Calculated properties

According to r2SCAN+rVV10, the reaction O-H* + Si(OEt)4 + H2O → O-Si(OEt)3* + EtOH + H2O (first ligand exchange) on α-cristobalite SiO<sub>2</sub>(101) slab with 4.9 single Si–OH groups per square nanometer of surface (1.63 nm² supercell) (remark: charges from the smooth valence density) has a Bader charge on the reacting Si atom in the transition state of 3.22 e.

At the DFT (PBEsol) level, the band of the antisymmetric Mo-O stretch of O bonded to three Mo (the higher in wavenumber of 2 such; 8 modes per cell) on Mo(110), with half a layer of O in threefold hollows (2×1) (1.1 nm² cell) (remark: not checked against measurements) shows an infrared intensity per cell for polarization perpendicular to the surface of 0.8 km/mol.

According to DFT (PBEsol), the band of the bend of CH bonded to two C (mixed with the bend of CH bonded to two C and Ru; bend of CH bonded to two C and Cu; one mode per cell) at the reacting site after the step RuCp2 → Ru(C5H5)* + C5H5* on pristine Cu(111) slab (cell area 0.9 nm²) (remark: such values missed their lab check in r2SCAN+rVV10; the product may have lower forms) has a harmonic vibrational frequency of 833 cm-1.

At the r2SCAN on HSE06 geometries level, Re on Al's site in alpha-Al2O3 [R-3c] (charge +2, spin 1, about C1 symmetry, nucleus: Al with 6 O at 1.84 to 1.96 Å, 3.33 Å from the atom with the most spin, the lower in axial coupling's size of 2 such) (remark: the isotropic part lacks core polarization) shows a ²⁷Al isotropic hyperfine coupling constant of 7.62 MHz and a ²⁷Al dipolar hyperfine coupling b (A<sub>∥</sub> = a<sub>iso</sub> + 2b) of 1.02 MHz.

According to LC-ωPBE, a Ge dangling bond back-bonded to three Ge atoms near the GeO<sub>2</sub>/Ge(001) interface (1.5 Å into the Ge from interface 2, total charge 0, reaction: Ge• + NH3 → Ge-NH2 + H) (remark: one path at one site in one model; the bonds that change differ from those named; the released atom ends up bonded, not free; not checked against measurements) has a forward energy barrier of 0.88 eV.

At the DFT (r2SCAN) level, tetragonal (P42/nmc) ZrO2 with Na on 6.25% of the cation sites and compensating vacancies on 4.69% of the O sites (stress-free, one quasi-random Zr30Na2O61 cell) (remark: the same calculation in r2SCAN+rVV10 missed its lab check; the tetragonal cell has distorted in this method) shows a total energy difference with respect to the polar Pca2_1 polymorph of -47.7 meV per formula unit.

At the RPBE//rev-vdW-DF2 level, the reaction Ti(N(CH3)2)3(Cp)* → Ti(CH3NCH2)(N(CH3)2)2(Cp)* + H* on Si-terminated C54-TiSi2(111) precovered with 8.8 Cl per nm² (1.82 nm² cell) (remark: the surface itself rearranges; counts from the reactant's rearranged layer; may include a further rebuilding of the surface; only an estimate, as no saddle converged; it binds differently on the clean surface) shows a TS energy shift, covered minus clean surface, gas-referenced of -0.45 eV.

At the TASK level, a Si vacancy near the interface of Al2O3 on Si(001) (8.6 Å into the Si from interface 2, the lower (001) face of Si against Al2O3, at a site bonded to 4 Si) (remark: one site in one model; a broken-symmetry spin state; the same calculation in HSE06 missed its lab check) shows a (0/-1) charge transition level above the Si VBM of 0.52 eV.

According to DFT (r2SCAN), a Ga atom (bonded to 4 O; 3.98 Å from the defect) at interstitial H (charge -1; as a hydroxyl; nearest metals Ga at 2.3 Å, Ga at 2.5 Å, Ga at 2.6 Å, Zn at 2.7 Å and Ga at 2.9 Å) in a-Ga-Zn-O (cation ratio Ga:Zn = 5:1) (remark: such values missed their lab check; a learned potential made the glass; metals trap two of the electrons; the sign means little, as η is near 1) has a C_Q(⁷¹Ga) of 14.0 MHz and a η<sub>Q</sub> of 0.99.

According to hybrid DFT (HSE06), the point defect Zr<sub>Mg</sub> in Al<sub>2</sub>MgO<sub>4</sub> spinel [#227] has an emission linewidth at room temperature for hole capture by the +1 charge state of 0.81 eV.

At the harmonic transition-state theory on rev-vdW-DF2 level, the reaction Ir(acac)(CO)2* + O* → Ir(CO)2* + CH3C(O)2CHC(CH3)O* on Ir(111) precovered with 7.4 O per nm² (1.61 nm² cell, acac: acetylacetonate) (remark: this method missed its lab check on clean surfaces' barriers; the barrier may be far too high, as the path may not begin at the reactant's lowest pose; the barrier may be too low, as DFT didn't follow the whole path; DFT didn't follow the whole path; may be too fast, as any rise to the separated fragments isn't counted) shows a 200 °C forward rate constant per site at unit coverages, log10(k/s⁻¹) of -16.3, a 300 °C forward rate constant per site at unit coverages, log10(k/s⁻¹) of -11.3 and a 400 °C forward rate constant per site at unit coverages, log10(k/s⁻¹) of -7.8.

According to RPBE//r2SCAN+rVV10, the removal of one surface atom as TiF4(g) on HF/anatase-TiO<sub>2</sub>(001) (coverage 3.1 nm⁻², clean starting surface) (1.28 nm² surface cell) (remark: not checked against measurements; a rebuilt layer, which a real surface needn't reach; an upper bound; the starting surface has a lower form) has a removal energy at the easiest site found, with any ligands taken from the surface of 4.07 eV.

According to DFT (PBEsol), the solute Mn on the (0001) surface of Ru [P63/mmc] (unreconstructed, with the B step (close-packed, with a triangular microfacet), on the vicinal (01-19) surface with terraces 10.5 Å wide on average, between A and B steps in turn, one Mn per 8.1 Å of step, with Mn as an adatom on the terrace, in an fcc hollow) has a Mn site moment, m(Mn) of 3.9 Bohr magnetons.

According to ωB97M-V//ωB97X-D3(BJ), gaseous Y(NMe2)2 (name: bis(dimethylamido)yttrium) (remark: not checked against measurements) has an adiabatic EA of 0.76 eV.

According to r2SCAN+rVV10, the reaction Ca-O + HF → Ca-F + H-O of one molecule with one Ca-O bond in amorphous CaMgSi2O6 (at one 2.36 Å bond picked as typical, with the attacked Ca bonded to 6 O, and the leaving O to 1 Si, 1 Mg and 1 Ca at angles of 104° and 129° to the bond) (remark: not checked against measurements; a learned potential made the glass; other bonds change too; the search is unsure in glasses with a metal) has a ΔE(free molecule + empty glass → pre-reaction complex) of -0.69 eV.

According to LAK on r2SCAN geometries, a Zn atom (bonded to 4 O; 1.98 Å from the defect) at an O vacancy (charge 0; the missing O was bonded to 2 In and 2 Zn; nearest metals In at 1.5 Å, Zn at 2.0 Å, In at 2.5 Å, Zn at 2.5 Å and Zn at 3.3 Å) in amorphous In-Zn oxide (In:Zn = 1:5) (remark: such values missed their lab check; a learned potential made the glass; includes a lasting rearrangement of the glass) has a nuclear quadrupole coupling constant C_Q of ⁶⁷Zn of 16.9 MHz.